According to HSE06, CoSb2Se4 (C2/m) has a calculated least direct gap of 1.49 eV and a calculated band gap with spin-orbit coupling of 1.26 eV.
At the r²SCAN level, ordered SrGa0.5Al1.5 (Pmm2) shows a volume of 27.6 Å³/atom.
According to r²SCAN, Pd3Pt3B2 (Cmcm) has an electrons per atom (filled shells, Pd 4d) of 9.2, a band centre from the Fermi level (filled shells, Pd 4d) of -3.00 eV, an electrons per atom (filled shells, Pt 5d) of 8.9, a band centre from the Fermi level (filled shells, Pt 5d) of -3.67 eV, an electrons per atom (filled shells, B 2p) of 2.4 and a band centre from the Fermi level (filled shells, B 2p) of -5.29 eV.
According to r²SCAN+rVV10, Na2Sn3Br8 (C2/m) has a hole mass (at 18° from a) of 1.2 m_e, a hole mass (along b) of 4.3 m_e and a hole mass (at 18° from the normal to the ab plane) of 6.3 m_e.
According to r²SCAN, RhPd2Al2 (Cmmm) has a unscreened plasma energy of free electrons of 5.40 eV, a least unscreened plasma energy over polarisations of 4.86 eV, a lowest plasmon of 15.93 eV, a plasmonic quality −ε1/ε2 at 633 nm of 0.31, a sunlight absorbed by an opaque piece of 40 % and a daylight through a 10 nm film of 33 %.
According to r²SCAN+rVV10, AuGe5Te4 (Cm) has a mean Bader charge (Au) of -0.53 e, a mean Bader charge (Ge) of 0.39 e and a mean Bader charge (Te) of -0.36 e.
At the HSE06 level, Hg2BrF (Cm) shows a calculated least direct gap of 3.15 eV, a calculated band gap with spin-orbit coupling of 2.58 eV and a calculated least direct gap with spin-orbit coupling of 3.06 eV.
According to r²SCAN, Y3ScPd4 (Pmmm) has a formation energy of -0.88 eV/atom.
At the r²SCAN level, Li3Cr2TiSe6 (C2/m) shows a volume of 18.9 Å³/atom.
According to r²SCAN+rVV10, Na3YbBr6 (C2) has a nearest neighbours (Yb–Br) of 2.76 Å and a nearest neighbours (Na–Br) of 2.91 Å.
At the r²SCAN level, Y4Ni6Al23 (C2/m) shows an elastic constant (C46) of 8.2 GPa.
At the r²SCAN+U level, Mg14CrVO16 (P4/mmm) shows an energy above hull of 45 meV/atom and a density of 3.84 g/cm³.
At the r²SCAN level, MgTi2Pd9 (P4/mmm) shows a plasma frequency of 3.48 eV, a rms Fermi velocity of 3.46 ×10⁵ m/s, a resistivity times mean free path of 16.4 ×10⁻¹⁶ Ω m², a lowest plasma frequency of 2.39 eV, a highest plasma frequency of 3.92 eV and a resistivity times mean free path along best axis of 13.6 ×10⁻¹⁶ Ω m².
At the r²SCAN level, Y2TiGaN (P4/mmm) shows a resistivity times mean free path along worst axis of 43.0 ×10⁻¹⁶ Ω m² and a spin polarisation of current of -3 %.
According to r²SCAN, La2Rh3PtIn2 (P3m1) has a plasma frequency of 3.56 eV, a rms Fermi velocity of 4.45 ×10⁵ m/s, a resistivity times mean free path of 18.3 ×10⁻¹⁶ Ω m², a lowest plasma frequency of 2.64 eV, a highest plasma frequency of 3.94 eV and a resistivity times mean free path along best axis of 15.5 ×10⁻¹⁶ Ω m².
At the r²SCAN+rVV10 level, LiUBr6 (C2) shows a magnetic moment of 0.00 μB/atom.